DFT results

With DFT-r2SCAN, we obtain for orthorhombic EuF3 a vibrational contribution to the free energy at 50 K of 46 meV/atom, a vibrational contribution to the free energy at 100 K of 44 meV/atom, a vibrational contribution to the free energy at 200 K of 31 meV/atom, a vibrational contribution to the free energy at 298 K of 10 meV/atom, a vibrational contribution to the free energy at 600 K of -97 meV/atom and a vibrational contribution to the free energy at 1000 K of -296 meV/atom.
With DFT-r2SCAN, we obtain for hexagonal CaO [P63/mmc] a vibrational contribution to the free energy at 50 K of 56 meV/atom, a vibrational contribution to the free energy at 100 K of 55 meV/atom, a vibrational contribution to the free energy at 200 K of 46 meV/atom, a vibrational contribution to the free energy at 298 K of 30 meV/atom, a vibrational contribution to the free energy at 600 K of -60 meV/atom and a vibrational contribution to the free energy at 1000 K of -236 meV/atom.
Calculations on VOF3 [P21/c] with r²SCAN+rVV10 yield a vibrational contribution to the free energy at 50 K of 69 meV/atom, a vibrational contribution to the free energy at 100 K of 68 meV/atom, a vibrational contribution to the free energy at 200 K of 58 meV/atom, a vibrational contribution to the free energy at 298 K of 41 meV/atom, a vibrational contribution to the free energy at 600 K of -48 meV/atom and a vibrational contribution to the free energy at 1000 K of -220 meV/atom.
Calculations on orthorhombic EuI2 [Pnma] with r²SCAN+rVV10 yield a vibrational contribution to the free energy at 50 K of 12 meV/atom, a vibrational contribution to the free energy at 100 K of 1 meV/atom, a vibrational contribution to the free energy at 200 K of -35 meV/atom, a vibrational contribution to the free energy at 298 K of -84 meV/atom, a vibrational contribution to the free energy at 600 K of -278 meV/atom and a vibrational contribution to the free energy at 1000 K of -596 meV/atom.